Simulation summary

Formula  Symmetry  Method  Heat of formation [eV per atom]
CsCoNO4  Pna2_1, orthorhombic  PBE+U  -1.05